Calculated properties

Task: estimate the PET-OMAD-S (machine-learned potential) result for ordered Hf0.25Zr0.5Ti0.25Si2 [Amm2].
Answer: minimum optical phonon frequency ω_min at the Γ point (imaginary modes negative) 140.2 cm⁻¹

Q: What does MACE-MPA-0+D3(BJ) (machine-learned potential) give for ZrSiS [P4/nmm] ((001) biaxial strain, ε = +2.4%)?
A: The minimum optical phonon frequency ω_min at the Γ point (imaginary modes negative) is 138.5 cm⁻¹.

Q: What does DFT-PBEsol give for Hf3P2S3 [P-62m]?
A: The minimum optical phonon frequency ω_min at the Γ point (imaginary modes negative) is 39.93 cm⁻¹.

Q: What does MACE-MPA-0 (machine-learned potential) give for CdAgZn2 [Fm-3m]?
A: The minimum optical phonon frequency ω_min at the Γ point (imaginary modes negative) is 80.89 cm⁻¹.

Task: estimate the PET-OMat-S (machine-learned potential) result for 2H delafossite CuGaO2.
Answer: minimum optical phonon frequency ω_min at the Γ point (imaginary modes negative) 47.19 cm⁻¹

Q: What does DFT-PBE give for GaAlWO6 [P-421m]?
A: The minimum optical phonon frequency ω_min at the Γ point (imaginary modes negative) is 63.04 cm⁻¹.

Task: estimate the DFT-PBE result for half-Heusler MgNiBi (at 2 GPa).
Answer: minimum optical phonon frequency ω_min at the Γ point (imaginary modes negative) 155.8 cm⁻¹

Q: What does MACE-MPA-0 (machine-learned potential) give for LaGe2TaO6 [C2/m]?
A: The minimum optical phonon frequency ω_min at the Γ point (imaginary modes negative) is -80.40 cm⁻¹.

Q: What does PET-MAD-S 1.6 (machine-learned potential) give for SrIrCd4 [Pmma]?
A: The minimum optical phonon frequency ω_min at the Γ point (imaginary modes negative) is 31.48 cm⁻¹.

Task: estimate the DFT-PBEsol result for Be2RuPt [P4/mmm] (+1.2% shear strain between [100] and [001]).
Answer: minimum optical phonon frequency ω_min at the Γ point (imaginary modes negative) 116.7 cm⁻¹

Task: estimate the MACE-MPA-0 (machine-learned potential) result for MnAuP [P-62m].
Answer: minimum optical phonon frequency ω_min at the Γ point (imaginary modes negative) -55.80 cm⁻¹

Task: estimate the DFT-PBE result for hcp Rb [P63/mmc].
Answer: minimum optical phonon frequency ω_min at the Γ point (imaginary modes negative) 17.99 cm⁻¹

Q: What does DFT-PBEsol give for AlBN2 [Pmc21] (+3% uniaxial strain along [100], other dimensions held)?
A: The minimum optical phonon frequency ω_min at the Γ point (imaginary modes negative) is 244.3 cm⁻¹, the mean clamped-ion dielectric constant is 4.866 and the directionally averaged long-wavelength refractive index is 2.206.

Task: estimate the DFT-PBEsol result for AcN [P63mc] ((0001) biaxial strain, ε = +1.5%).
Answer: minimum optical phonon frequency ω_min at the Γ point (imaginary modes negative) 66.37 cm⁻¹

Task: estimate the Tersoff (force field) result for SiGe [Pmna].
Answer: minimum optical phonon frequency ω_min at the Γ point (imaginary modes negative) 118.9 cm⁻¹

Q: What does DFT-PBE give for ordered Na0.5Li0.5TaO3 [R3]?
A: The minimum optical phonon frequency ω_min at the Γ point (imaginary modes negative) is 120.2 cm⁻¹, the mean clamped-ion dielectric constant is 4.975, the directionally averaged long-wavelength refractive index is 2.231 and the optical anisotropy Δn (n_e − n_o) is -0.005.

Q: What does PBE+D3(BJ) give for SnZnO2 [P4mm]?
A: The minimum optical phonon frequency ω_min at the Γ point (imaginary modes negative) is 144.5 cm⁻¹.

Task: estimate the rev-vdW-DF2 result for Li2AgAl [F-43m] (lattice parameters set to Li2AgSn values).
Answer: minimum optical phonon frequency ω_min at the Γ point (imaginary modes negative) 125.6 cm⁻¹

Task: estimate the DFT-PBE result for PtCuAl [F-43m].
Answer: minimum optical phonon frequency ω_min at the Γ point (imaginary modes negative) 176.3 cm⁻¹

Q: What does DFT-PBEsol give for CdZn3SO3 [Pm] (+1.5% biaxial strain in the (001) plane)?
A: The minimum optical phonon frequency ω_min at the Γ point (imaginary modes negative) is 40.61 cm⁻¹.

Task: estimate the PET-OMat-S (machine-learned potential) result for In4AuSb5 [R3m].
Answer: minimum optical phonon frequency ω_min at the Γ point (imaginary modes negative) 14.76 cm⁻¹

Task: estimate the DFT-PBE result for CuAu-type CuInS2.
Answer: minimum optical phonon frequency ω_min at the Γ point (imaginary modes negative) 63.92 cm⁻¹

Task: estimate the DFT-PBEsol result for ZrNbSe2Te2 [P2/m].
Answer: minimum optical phonon frequency ω_min at the Γ point (imaginary modes negative) 91.35 cm⁻¹

Q: What does PET-MAD-S 1.6 (machine-learned potential) give for LiAg2Ga [Fm-3m] (on the lattice of LiAg2Al)?
A: The minimum optical phonon frequency ω_min at the Γ point (imaginary modes negative) is 101.0 cm⁻¹.

Task: estimate the PBE+D3(BJ) result for ordered Hf0.5Zr0.5S2 [P-3m1].
Answer: minimum optical phonon frequency ω_min at the Γ point (imaginary modes negative) 29.58 cm⁻¹, mean clamped-ion dielectric constant 9.611 and directionally averaged long-wavelength refractive index 3.100

Q: What does PET-OMat-S (machine-learned potential) give for Sn3Ge2Si [Imm2]?
A: The minimum optical phonon frequency ω_min at the Γ point (imaginary modes negative) is 55.72 cm⁻¹.

Task: estimate the DFT-PBEsol result for Li3Bi [P63/mmc].
Answer: minimum optical phonon frequency ω_min at the Γ point (imaginary modes negative) 37.95 cm⁻¹

Task: estimate the DFT-PBEsol result for fluorite-type SrCl2 [Fm-3m].
Answer: minimum optical phonon frequency ω_min at the Γ point (imaginary modes negative) 141.2 cm⁻¹, mean clamped-ion dielectric constant 3.018, directionally averaged long-wavelength refractive index 1.737 and optical anisotropy Δn (n_e − n_o) 0.000
As measured, it has an electronic permittivity of 2.86 (single crystal, 300 K, from classical oscillator fit to measured reflectivity, far-infrared reflectivity) and a refractive index of 1.65 (at 589 nm).

Task: estimate the SevenNet-l3i5 (machine-learned potential) result for HfGeZr2S8 [P-42m].
Answer: minimum optical phonon frequency ω_min at the Γ point (imaginary modes negative) 63.35 cm⁻¹

Q: What does AM05 give for ordered Cd0.5Zn0.5Se [P-4m2]?
A: The minimum optical phonon frequency ω_min at the Γ point (imaginary modes negative) is 46.41 cm⁻¹.

Q: What does SevenNet-l3i5 (machine-learned potential) give for PtAuCd2Ge2 [R-3m]?
A: The minimum optical phonon frequency ω_min at the Γ point (imaginary modes negative) is 20.45 cm⁻¹.

Task: estimate the DFT-PBEsol result for NaInO2 [R-3m].
Answer: minimum optical phonon frequency ω_min at the Γ point (imaginary modes negative) -112.9 cm⁻¹